Simulation summary

We ran hybrid DFT (HSE06) on CdZn5Se4Te2 (space group P31m) (-1.6% biaxial strain in the (0001) plane) and found that its calculated E_g is 1.9 eV.